Computed values

* the reaction Si3H8* → SiH3SiHSiH3* + H* on Co/Si-terminated CoSi(100) precovered with 3.4 CH2CHCH2 per nm², 1.17 nm² cell: optB88-vdW//rev-vdW-DF2 (remark: not checked against measurements; the layer rearranges into a higher form than its reference, and a lower one may exist; it may split as it lands) reaction energy (each species adsorbed separately) 0.22 eV
* adsorbed HCOOH splitting into adsorbed HCO and OH on Mo(321) predosed with 1.2 PhEt per nm², 1.67 nm² cell, PhEt: ethylbenzene: r2SCAN+rVV10//rev-vdW-DF2 (remark: not checked against measurements) reaction energy (each species adsorbed separately) -1.83 eV
* the reaction Rh(EtCp)(cod)* + O* → Rh(cod)* + cyclo[C(CH2CH3)CH(O)CHCHCH]* on Rh(100), cod: 1,5-cyclooctadiene: r2SCAN+rVV10//rev-vdW-DF2 (remark: this method puts whole depositions too far uphill; an adsorbed state has a lower form, perhaps behind a barrier) reaction energy (each species adsorbed separately) -1.95 eV
* 3C-SiC(001)-2×1 with H on all other surface sites, reaction SiCl2(g) → SiCl2* (addition to dangling bonds; the Si atom bridges the two sites) at the two atoms of one dimer (bare Si and bare Si), 1.52 nm² cell: r2SCAN+rVV10 (remark: not checked against measurements) reaction energy (from the separated reactants to the product) -2.85 eV
* reaction H2* → 2 H* on Al-terminated RuAl(100) precovered with 22.3 O per nm², 1.07 nm² cell: optB88-vdW//rev-vdW-DF2 (remark: not checked against measurements; the surface itself rearranges; may include a further rebuilding of the surface) reaction energy (each species adsorbed separately) 0.16 eV
* conversion of surface-bound Si2H6 to surface-bound SiH3SiH2 and one H adatom on Ru(0001) with acac preadsorbed at an areal density of 2.5 nm⁻², 1.59 nm² cell, acac: acetylacetonate: r2SCAN+rVV10//rev-vdW-DF2 (remark: not checked against measurements; an adsorbate has partly split; an adsorbed state may be short-lived; it may split as it lands) reaction energy (each species adsorbed separately) 0.34 eV
* the reaction Zr(C2H5)Cp2Cl* + H* → ZrCp2Cl* + C2H6* on Al-terminated D023-ZrAl3(110): RPBE//rev-vdW-DF2 (remark: this method puts whole depositions too far uphill) reaction energy (each species adsorbed separately) -0.83 eV
* clean Si(001)-2×1, strained by +1.5% in its plane, reaction Pb (adatom) + Si (top layer) → Pb (top layer) + Si (adatom) (an adatom's exchange into the top layer), 2.44 nm² cell: r2SCAN+rVV10 (remark: not checked against measurements; a bare dimer is flat rather than buckled in some state; on this stretched face a flat dimer may be lower) reaction energy 0.42 eV, reaction energy (to the product, at the best site found) 0.28 eV
* surface reaction CH3CHCHN(CH3)CH3(a) → N(CH3)2(a) + CH3CHCH(a) on NiSi(010) terminated by both Ni and Si atoms (cell with b < a < c): optB88-vdW//rev-vdW-DF2 (remark: not checked against measurements) reaction energy (each species adsorbed separately) -0.50 eV
* hydrogenated amorphous silicon carbide (a-SiC:H, 42 at.% H, Si40C44H60 cell), reaction Si-C + HBr → Si-Br + H-C of one molecule with one Si-C bond, lowest found in a search over such bonds: r2SCAN on r2SCAN+rVV10 geometries (remark: the same calculation in r2SCAN+rVV10 missed its lab check on reaction energies; the glass is a bond-switching model) reaction energy (from the free gas and the empty glass, negative if favourable) -1.14 eV
* elementary step SiH3SiH2SiH2* → SiH3SiH2* + SiH2* on CoSi2(110) with mixed Co/Si termination: optB88-vdW//rev-vdW-DF2 (remark: not checked against measurements; a bond is so stretched that an adsorbate may be little more than its pieces) reaction energy (each species adsorbed separately) -0.42 eV
* CH2CC* → CHCC* + H* on Hf/N-terminated HfN(100): RPBE//rev-vdW-DF2 (remark: not checked against measurements) reaction energy (each species adsorbed separately) 0.44 eV
* the reaction O3* → O2* + O* on Ir(111) precovered with 1.9 hfac per nm², 1.61 nm² cell, hfac: hexafluoroacetylacetonate: RPBE//rev-vdW-DF2 (remark: not checked against measurements; the layer rearranges into a higher form than its reference, and a lower one may exist; an adsorbed state may be short-lived; it may split as it lands) reaction energy (each species adsorbed separately) -2.25 eV
* clean InP(110) surface, etch step *PH2 + *PH → *P + PH3(g) (PH3 forming from PH2 and a neighbouring PH; once the site has reacted with 3 HCl), 1.47 nm² cell: r2SCAN+rVV10 (remark: not checked against measurements; other bonds change too; the initial surface may have a lower form; the reference surface relaxed to a lower form) reaction energy (to the separated products, at the best site found) 1.00 eV
* reaction Mo((CH3)3CN)2(N(CH3)2)* → Mo((CH3)3CN)2* + N(CH3)2* on Si-terminated Mo5Si3(110): rev-vdW-DF2 (remark: this method puts whole depositions too far uphill) reaction energy (each species adsorbed separately) -1.44 eV
* reaction MoCp2* → Mo(cyclo[CCHCHCHCH])(Cp)* + H* on Mo/Si-terminated tetragonal MoSi2(110): rev-vdW-DF2 (remark: this method puts whole depositions too far uphill; an adsorbate's ring lies on the surface, and has nearly left its metal) reaction energy (each species adsorbed separately) -0.26 eV